| compound | symmetry | functional | remark | result |
|---|---|---|---|---|
| FeO4Ru | #65 | DFT-r2SCAN | - | highest magnetic moment on any atom 3.63 Bohr magnetons; saturation magnetisation μ_0M_s 0.40 T; absolute DOS spin polarization at EF 5 %; energetic preference for ferromagnetism over the lowest-lying alternative ordering 101 meV per magnetic atom |
| BaF4V | #36 | r2SCAN+U | - | highest magnetic moment on any atom 2.24 Bohr magnetons; saturation magnetisation μ_0M_s 0.00 T; energetic preference for ferromagnetism over the lowest-lying alternative ordering -8 meV per magnetic atom |
| C2FeNa2O6 | #2 | r2SCAN+U | - | highest magnetic moment on any atom 3.47 Bohr magnetons; saturation magnetisation μ_0M_s 0.00 T; energetic preference for ferromagnetism over the lowest-lying alternative ordering -6 meV per magnetic atom |
| K8Mo3Ni2O16 | #2 | r2SCAN+U | the magnetic order is undecided | highest magnetic moment on any atom 0.88 Bohr magnetons; saturation magnetisation μ_0M_s 0.00 T; energetic preference for ferromagnetism over the lowest-lying alternative ordering 0.0 meV per magnetic atom |
| Li4Cr3Mo5O16 | Cm | r2SCAN+U | - | highest magnetic moment on any atom 2.45 Bohr magnetons; saturation magnetisation μ_0M_s 0.62 T |
| LiMn3O6 | #71 | DFT-r2SCAN | - | highest magnetic moment on any atom 3.24 Bohr magnetons; saturation magnetisation μ_0M_s 0.00 T; energetic preference for ferromagnetism over the lowest-lying alternative ordering -32 meV per magnetic atom |
| Co2FO4P | #141 | DFT-r2SCAN | - | highest magnetic moment on any atom 2.58 Bohr magnetons; saturation magnetisation μ_0M_s 0.00 T; energetic preference for ferromagnetism over the lowest-lying alternative ordering -20 meV per magnetic atom |
| Cu4Si4Ti3 | #71 | DFT-r2SCAN | - | highest magnetic moment on any atom 0.43 Bohr magnetons; saturation magnetisation μ_0M_s 0.10 T; absolute DOS spin polarization at EF 1 %; energetic preference for ferromagnetism over the lowest-lying alternative ordering 7 meV per magnetic atom |